| formula | symmetry | expt. | functional | result |
|---|---|---|---|---|
| (011)-oriented ScTeS surface | #2 | - | DFT-r2SCAN | surface energy 0.08 J/m2 |
| CdI2-type TiCl2 | - | density = 3.13 g/cm³ (298 K) | r2SCAN+rVV10 | density 3.03 g/cm³; energy above competing phases 18 meV/atom; cohesive energy 4.36 eV/atom |
| PdGeSe | #29 | - | HSE06 with spin-orbit coupling | computed band gap 0.06 eV |
| Mg2SnGeN4 | Pmn21 | - | DD-r2SCANH with spin-orbit coupling | computed band gap 3.30 eV |
| Al2O3 | C2/m | Al2O3 (R-3c): static permittivity = 9.4 (alumina substrate ceramic) | DFT-r2SCAN | static dielectric constant 5.6 |
| rubidium cadmium germanide (Rb2CdGe) | #63 | - | DFT-HSE06 | computed band gap 0.53 eV |
| potassium lutetium molybdenum oxide (KLuMo2O8) | #60 | - | r2SCAN, of the electrons alone, at long wavelengths | birefringence 0.123; refractive index 1.831 |
| alpha-TiO | #12 | - | DFT-PBEsol | magnetic moment 0.00 μB/atom |